Computed values

Crystal	Symmetry	Case	Functional	Result
tetragonal Al1 Cu1 Ni2	P4/mmm	(001) surface plane, CuAl termination above 2 Ni and, on the other side, 2 Ni termination above CuAl	r2SCAN	average surface energy 2.49 J/m^2; mean direction-averaged surface stress (tensile positive) 2.2 N/m
monoclinic N6 Zn1	C2	(20-1) surface plane, half a plane of N termination above N	r2SCAN	average surface energy 0.27 J/m^2; mean direction-averaged surface stress (tensile positive) 0.4 N/m
La4NiSi3	Pmm2	(010) surface, ending in La2NiSi over La2Si2 and, on the other side, ending in La2Si2 over La2NiSi	r2SCAN	average surface energy 1.14 J/m^2; mean direction-averaged surface stress (tensile positive) 0.8 N/m
cubic As1 Pd1 Se1	P213	(210) surface plane, As termination above 2 Pd and, on the other side, As termination above As	r2SCAN	average surface energy 0.73 J/m^2; mean direction-averaged surface stress (tensile positive) 1.1 N/m
cubic Ag1 Cu1 In1 Y1	F-43m	(111) surface plane, half a plane of Cu termination above Y and, on the other side, half a plane of Cu termination above In	r2SCAN	average surface energy 1.25 J/m^2; mean direction-averaged surface stress (tensile positive) 1.4 N/m
monoclinic F1 Nb1 O2	Cc	(11-1) surface plane, half a plane of OF termination above NbO2 and, on the other side, half a plane of OF termination above OF and Nb	r2SCAN	average surface energy 0.63 J/m^2; mean direction-averaged surface stress (tensile positive) -0.1 N/m
Ba2FeGe2O7	P-421m	(110) surface, ending in Ba over 2 O and, on the other side, ending in GeO over 2 O	r2SCAN+U	average surface energy 0.90 J/m^2; unoccupied surface-state depth (Ec − Ess) 0.51 eV; mean direction-averaged surface stress (tensile positive) -0.1 N/m
rhombohedral B6 C1	R-3m	(10-11) surface plane, half a plane of C termination above 2 B and, on the other side, half a plane of C termination above C	r2SCAN	average surface energy 3.33 J/m^2; mean direction-averaged surface stress (tensile positive) -1.2 N/m